Calculated properties

crystal & space group & case & method & remark & result \\
\hline
B-tantalum pentoxide & - & platinum at an interstitial site & DFT-HSE06 & not converged with the cell's size; a lower state may be missing; spin-orbit coupling matters here, and is left out; less sure for a partly filled d or f shell; a charge may not be stable; an unsure finite-size correction; the carriers may be the host's own; the host's gap is unsure; this method missed its lab check & transition level ε(6+/5+) measured from the VBM 0.14 eV \\
HZO (HfZrO₄) & Pc & complex of carbon on the oxygen site and gallium on the hafnium site, ordered alloy, ground-state structure in each charge state & DFT-r2SCAN & not checked against measurements & transition level ε(+/3-) measured from the VBM 2.73 eV; dε(+1/-3)/dP, referenced to the VBM 10 meV/GPa; pressure coefficient of EC − ε(+1/-3) 3 meV/GPa \\
carbon (C) & Fd3̄m & complex of a substitutional aluminum dopant and a substitutional nitrogen dopant, lowest-energy configuration for each charge state & DD-r2SCAN & - & transition level ε(0/-) measured from the VBM 4.76 eV; dε(0/-1)/dP, referenced to the VBM 13 meV/GPa; pressure coefficient of EC − ε(0/-1) -8 meV/GPa \\
alpha-Al2O3 & R-3c & As on Al's site, net spin 0 μB at charge +2 and 1 μB at charge +1 & DFT-HSE06 & one charge is never the lowest (negative U) & transition level ε(2+/+) measured from the VBM 4.00 eV; transition level ε(2+/+) measured down from the CBM 4.11 eV \\
zincblende silicon carbide & - & silicon interstitial, net magnetization 1 μB (q = +3), 2 μB (q = +2) & DFT-r2SCAN & the spin is unsure; depends on the cell's size; this method missed its lab check & transition level ε(3+/2+) measured from the VBM 1.26 eV; transition level ε(3+/2+) measured down from the CBM 0.46 eV \\
gallium nitride (GaN) & - & complex of fluorine on the nitrogen site and manganese on the gallium site, lowest-energy configuration for each charge state & DD-r2SCAN & not checked against measurements & transition level ε(2+/+) measured from the VBM 0.88 eV; dε(+2/+1)/dP, referenced to the VBM 7 meV/GPa; pressure coefficient of EC − ε(+2/+1) 30 meV/GPa \\
zincblende GeSi & - & niobium on the silicon site & DFT-HSE06 & less sure for a partly filled d or f shell & transition level ε(0/-) measured from the VBM 0.44 eV \\
GaAlSb₂ & P4̄m2 & germanium on the gallium site, chemically ordered alloy & DD-RSH-CAM & not converged with the cell's size; spin-orbit coupling matters here, and is left out; this method missed its lab check & transition level ε(+/0) measured from the VBM 1.08 eV; transition level ε(+/0) measured down from the CBM 0.08 eV \\
O_i in amorphous InGaZnO₄ & - & at a site where it rests at charge 0 as a peroxide ion, with O bonded to Ga at 2.04 Å, Zn at 2.16 Å, In at 2.27 Å, and O bonded to Ga at 2.06 Å, Ga at 2.15 Å, In at 2.42 Å & HSE06 (relaxed in HSE06) & a learned potential made the glass; not checked against measurements, and a related check on crystals missed; one site in one model; includes a lasting rearrangement of the glass & transition level ε(0/2-) measured from the VBM 1.62 eV \\
MgZn₃Se₄ & P4̄3m & boron on the zinc site, chemically ordered alloy & G0W0 from r2SCAN + r2SCAN relaxation energies & a charge may not be stable; the host's gap may be too narrow; not converged with the cell's size; not checked against measurements & transition level ε(+/-) measured from the VBM 2.92 eV \\
silicon carbodiimide nitride (Si₂CN₄) & Aea2 & platinum on the carbon site & DFT-HSE06 & spin-orbit coupling matters here, and is left out; less sure for a partly filled d or f shell; the host's gap may be too narrow & transition level ε(+/0) measured from the VBM 0.38 eV; transition level ε(+/0) measured down from the CBM 5.40 eV; transition level ε(0/-) measured from the VBM 3.10 eV; transition level ε(0/-) measured down from the CBM 2.69 eV; transition level ε(-/2-) measured from the VBM 3.87 eV; transition level ε(-/2-) measured down from the CBM 1.92 eV \\
monoclinic HfO2 & P21/c & C on O's site next to Nb on Hf's site, in its lowest form at each charge & DFT-r2SCAN & not checked against measurements & transition level ε(-/2-) measured from the VBM 4.27 eV; dε(-1/-2)/dP, referenced to the VBM 27 meV/GPa; pressure coefficient of EC − ε(-1/-2) -22 meV/GPa \\
MgAl2O4 spinel & Fd-3m & Ce on Al's site & r2SCAN with HSE06 band edges & less sure for a partly filled d or f shell; a charge may not be stable; the host's gap may be too narrow; not checked against measurements & transition level ε(0/-) measured from the VBM 7.17 eV; transition level ε(0/-) measured down from the CBM 0.02 eV \\
ferroelectric lithium tantalate & - & gold on the tantalum site & G0W0 from r2SCAN + r2SCAN relaxation energies & spin-orbit coupling matters here, and is left out; less sure for a partly filled d or f shell; a charge may not be stable; the host's gap is unsure; not converged with the cell's size; not checked against measurements & transition level ε(+/0) measured from the VBM 0.74 eV; transition level ε(-/2-) measured from the VBM 2.74 eV; transition level ε(2-/3-) measured from the VBM 3.58 eV; transition level ε(3-/4-) measured from the VBM 3.55 eV \\
additional cobalt atom in the amorphous MgAl₂O₄ matrix & - & averaged over the lowest-energy site in each cell & DD-PBE0 on r2SCAN geometries & not checked against measurements; a learned potential made the glass & transition level ε(3+/2+) measured from the VBM 1.07 eV; transition level ε(2+/+) measured from the VBM 4.44 eV; transition level ε(+/-) measured from the VBM 5.61 eV \\
aluminum nitride (AlN) & - & complex of calcium on the aluminum site and silicon on the aluminum site, lowest-energy configuration for each charge state & DFT-r2SCAN & not checked against measurements & transition level ε(+/0) measured from the VBM 0.24 eV; dε(+1/0)/dP, referenced to the VBM 1 meV/GPa; pressure coefficient of EC − ε(+1/0) 41 meV/GPa \\
diamond cubic Si & Fd-3m & Te on Si's site next to Te on Si's site, net spin 0 μB at charge +2 and 1 μB at charge +1 & DFT-r2SCAN & it has rearranged away from the named sites; depends on the cell's size; this method missed its lab check & transition level ε(2+/+) measured from the VBM 0.48 eV; transition level ε(2+/+) measured down from the CBM 0.30 eV \\
additional molybdenum atom in the amorphous ZrO₂ matrix & - & averaged over the lowest-energy site in each cell & r2SCAN+rVV10 on r2SCAN geometries & not checked against measurements; a learned potential made the glass; an electronic state is unsure; charge or spin leaves the guest in some cells & transition level ε(2+/0) measured from the VBM 3.22 eV \\
sinoite (disilicon dinitride oxide) & - & complex of aluminum on the silicon site and a nitrogen vacancy, lowest-energy configuration for each charge state & DFT-HSE06 & not checked against measurements & transition level ε(0/-) measured from the VBM 4.16 eV; dε(0/-1)/dP, referenced to the VBM 35 meV/GPa; pressure coefficient of EC − ε(0/-1) 23 meV/GPa \\
inverse spinel zinc orthostannate & P4₁22 & potassium on the tin site & DD-RSH-CAM & the host's gap may be too wide & transition level ε(2-/3-) measured from the VBM 3.53 eV; transition level ε(2-/3-) measured down from the CBM 1.25 eV \\
bixbyite dysprosium oxide & - & selenium on the oxygen site & G0W0 from r2SCAN + r2SCAN relaxation energies & an unsure finite-size correction; the host's gap may be too narrow; not converged with the cell's size; not checked against measurements; 4f levels left out & transition level ε(4+/2+) measured from the VBM 1.15 eV \\
orthorhombic germanium selenide & - & tantalum on the germanium site & DD-RSH-CAM & spin-orbit coupling matters here, and is left out; less sure for a partly filled d or f shell; a charge may not be stable & transition level ε(3+/2+) measured from the VBM 0.25 eV; transition level ε(2+/+) measured from the VBM 0.40 eV \\
beta-silicon nitride & - & complex of germanium on the silicon site and germanium on the silicon site, μ_tot(q = -1) = 1 μB, μ_tot(q = -2) = 0 μB, q = -1 in a metastable atomic configuration & DD-r2SCAN & it has rearranged away from the named sites; one charge is never the lowest (negative U) & transition level ε(-/2-) measured from the VBM 3.87 eV; transition level ε(-/2-) measured down from the CBM 3.08 eV \\
zinc-blende AlP & F-43m & Rh on Al's site & r2SCAN with HSE06 band edges + a polaron self-interaction correction & less sure for a partly filled d or f shell & transition level ε(+/0) measured from the VBM 0.93 eV; transition level ε(+/0) measured down from the CBM 1.36 eV \\
arsenic triselenide (As₂Se₃) & C2/m & vanadium on the arsenic site, 4i Wyckoff site, 6 Se neighbours, mean distance 2.68 Å & DFT-HSE06 & less sure for a partly filled d or f shell; this method missed its lab check & transition level ε(0/-) measured from the VBM 0.74 eV; transition level ε(0/-) measured down from the CBM 0.28 eV \\
Zn₄SeS₃ & P4̄3m & silicon at an interstitial site, chemically ordered alloy & DD-RSH-CAM & a lower state may be missing; the guest may have taken a host atom's site; this method missed its lab check & transition level ε(4+/2+) measured from the VBM 1.41 eV; transition level ε(4+/2+) measured down from the CBM 2.30 eV \\
alpha-quartz silica & P3₂21 & complex of nitrogen on the oxygen site and lithium at an interstitial site, μ_tot(q = -1) = 1 μB, μ_tot(q = -2) = 0 μB, q = -1 in a metastable atomic configuration & DFT-HSE06 & one charge is never the lowest (negative U); the pair isn't bound at some charges & transition level ε(-/2-) measured from the VBM 6.84 eV; transition level ε(-/2-) measured down from the CBM 0.98 eV \\
In3AlAs4 & P-43m & Pt on Al's site, an ordered alloy & r2SCAN+rVV10 with HSE06 band edges & spin-orbit coupling matters here, and is left out; less sure for a partly filled d or f shell; a lower state may be missing & transition level ε(+/0) measured from the VBM 0.41 eV; transition level ε(+/0) measured down from the CBM 0.63 eV; transition level ε(0/-) measured from the VBM 0.89 eV; transition level ε(0/-) measured down from the CBM 0.14 eV \\
A-lanthanum oxide & - & nitrogen on the oxygen site, μ_tot(q = +7) = 0 μB, μ_tot(q = +6) = 1 μB, q = +6 in a metastable atomic configuration & HISS & it has rearranged away from the named sites; one charge is never the lowest (negative U); an unsure charge correction; this method missed its lab check & transition level ε(7+/6+) measured from the VBM 4.26 eV; transition level ε(7+/6+) measured down from the CBM 1.64 eV \\
hafnium silicate (HfSiO₄) & I4₁/amd & silver at an interstitial site & G0W0 from r2SCAN + r2SCAN relaxation energies & a lower state may be missing; less sure for a partly filled d or f shell; the carriers may be the host's own; the host's gap may be too narrow; not converged with the cell's size; not checked against measurements & transition level ε(2+/+) measured from the VBM 1.41 eV; transition level ε(+/-) measured from the VBM 5.81 eV \\
interstitial Ge in p-OSG (SiCOH), CH3/Si = 2/3 & - & averaged over the lowest-energy site in each cell & r2SCAN+rVV10 on r2SCAN geometries & not checked against measurements; the glass is a bond-switching model & transition level ε(2+/+) measured from the VBM 1.62 eV; transition level ε(+/0) measured from the VBM 1.69 eV \\
monoclinic zirconia & - & gold on the zirconium site, net magnetization 0 μB (q = +1), 1 μB (q = 0) & DFT-r2SCAN & one charge is never the lowest (negative U); this method missed its lab check & transition level ε(+/0) measured from the VBM 0.71 eV; transition level ε(+/0) measured down from the CBM 3.44 eV \\